First-principles data

Crystal & Symmetry & Theory & Volume [Å^3/atom] \\
\hline
CoNi3 & R-3m & MACE-MPA-0 (machine-learned potential) & 10.9 \\